| Formula | Case | Theory | Remark | Result |
|---|---|---|---|---|
| Hf₂Ga/AlGaN₂(0001) contact | - | r2SCAN with HSE06 band edges | this method failed its lab check | φBn 0.38 eV; φBp 3.80 eV |
| Al(001) on top of ReB₂(101̄0) | - | r2SCAN+rVV10 | - | ideal work of separation (W_sep) 3.88 J/m²; W_adh (upper limit 2 × metal surface energy) 2.39 J/m²; Young contact angle θY 0 deg; interfacial distance 1.76 angstrom |
| CaₓPb₁₋ₓSnO₃ (x = 0.5)/LaGaO₃ heterostructure, pseudomorphic on BaTiO₃(001) | - | a dielectric-dependent hybrid + SOC | - | barrier height for holes going from Ca₀.₅Pb₀.₅SnO₃ to LaGaO₃ 0.828 eV; calculated Eg(Ca₀.₅Pb₀.₅SnO₃) 3.377 eV; calculated Eg(LaGaO₃) 5.449 eV |
| ScSi/Si(100) contact, with interfacial Al | - | r2SCAN | - | interfacial energy per unit area (γ_int) 1.01 J/m² |
| monolayer MoS2 on As(0001) | - | r2SCAN+rVV10 | - | ideal work of separation (unrelaxed) 0.276 J/m²; interlayer distance 3.375 angstrom; contact work function 4.258 eV; vacuum level change (sheet-covered minus bare surface) 0.222 eV |
| TiAl₂/4H-SiC(0001) contact | - | r2SCAN with HSE06 band edges | this method failed its lab check | φBn 0.88 eV; φBp 2.25 eV |
| TaN(101̄0) (P6̄m2)/cubic SiGe(110) interface | - | r2SCAN+rVV10 with HSE06 band edges | this method failed a lab check: a barrier's change between two metals on one substrate | φBn 0.06 eV; φBp 0.95 eV |
| ScRh on Ge(001) | - | r2SCAN with HSE06 band edges | this method failed its lab check | φBn 0.31 eV; φBp 0.34 eV |
| rock-salt LaBi(100)/hexagonal WS₂(0001) interface | - | r2SCAN+rVV10 with HSE06 band edges | this method failed a lab check: a barrier's change between two metals on one substrate | φBn 0.23 eV; φBp 1.27 eV |
| Pbca HfO2(011) on Fm-3m Au(111) | - | r2SCAN+rVV10 | an idealized interface; this method failed its lab check | frozen-ion inverse interfacial capacitance 2.3 m²/F; clamped-ion equivalent oxide thickness change ΔEOT 0.8 angstrom |
| Mo(110) on top of LiNbO₃(112̄0) | - | r2SCAN+rVV10 | this method failed a lab check: a work of adhesion's change between two substrates | ideal work of separation (W_sep) 2.19 J/m²; W_adh (upper limit 2 × metal surface energy) 2.19 J/m²; Young contact angle θY 111 deg |
| monolayer antimonene supported on ZrSiTe | - | r2SCAN+rVV10 with HSE06 band edges | this method failed a lab check: a barrier's change between two contacts, against spectra | φBn 1.421 eV; φBp 0.048 eV |
| P212121 BaGeO3(001) on P-4m2 InGaAs2(001) [zincblende (100)] | - | r2SCAN+rVV10 | - | separation work 0.76 J/m²; smallest cross-interface atomic separation 1.93 angstrom; interface dipole potential -1.99 eV |
| a-SiO₂/largely crystalline HfO₂ with a dipole layer of mixed oxide, 50% Ce plus 50% In | - | r2SCAN with HSE06's opening | a learned potential made the glass | calculated slab bandgap 2.671 eV |
| tetragonal Ba₂CaWO₆(112) deposited on monoclinic SrBi₂O₄(100) | - | r2SCAN+rVV10 | - | separation work 0.64 J/m²; smallest cross-interface atomic separation 2.42 angstrom; interface dipole potential 0.51 eV |
| Cr(110) on top of Sr-terminated SrMoO₃(001) | - | r2SCAN+rVV10 | - | ideal work of separation (W_sep) 1.39 J/m²; W_adh (upper limit 2 × metal surface energy) 1.39 J/m²; Young contact angle θY 124 deg; interfacial distance 2.37 angstrom |
| Nb₃Ir/3C-SiC(100) contact | - | r2SCAN with HSE06 band edges | this method failed its lab check | φBn 0.72 eV; φBp 1.50 eV |
| C in place of Si at the interface of Ti5Si3(10-11) on Si(001) | 1.69×10¹⁴ per cm² | r2SCAN | another sort of site lies lower; a lone dopant may differ; an idealized interface; this method failed its lab check | electron SBH 0.11 eV; φB,p 0.67 eV |
| YCu₂/6H-SiC(0001) contact | - | r2SCAN with HSE06 band edges | this method failed its lab check | φBn 1.01 eV; φBp 1.90 eV |
| a-Be₀.₈Al₀.₂O₁.₁ on a monolayer MoS₂ substrate | - | dielectric-dependent PBE0 | a learned potential made the glass; this method failed its lab check | calculated insulator band gap 8.001 eV |
| hexagonal ScB₂(112̄0) deposited on hexagonal GaN(112̄0) | - | r2SCAN+rVV10 | - | smallest cross-interface atomic separation 1.55 angstrom; interface dipole potential 0.07 eV |
| a-Ti₀.₇Al₀.₃O₁.₈₅ on a Si substrate | - | dielectric-dependent PBE0 | a learned potential made the glass; this method failed its lab check | calculated insulator band gap 5.291 eV |
| TiPdGe/Si(100) contact | - | r2SCAN | - | interfacial energy per unit area (γ_int) 0.47 J/m² |
| CdSe₁₋ₓTeₓ (x = 0.9375)/Hg₀.₅Mg₀.₅Se₀.₁₂₅Te₀.₈₇₅ heterostructure, pseudomorphic on CdTe(001) | - | HSE06 + SOC | - | barrier height for electrons going from CdSe₀.₀₆₂₅Te₀.₉₃₇₅ to Hg₀.₅Mg₀.₅Se₀.₁₂₅Te₀.₈₇₅ -0.113 eV; barrier height for holes going from CdSe₀.₀₆₂₅Te₀.₉₃₇₅ to Hg₀.₅Mg₀.₅Se₀.₁₂₅Te₀.₈₇₅ 0.030 eV; calculated Eg(CdSe₀.₀₆₂₅Te₀.₉₃₇₅) 1.199 eV; calculated Eg(Hg₀.₅Mg₀.₅Se₀.₁₂₅Te₀.₈₇₅) 1.115 eV |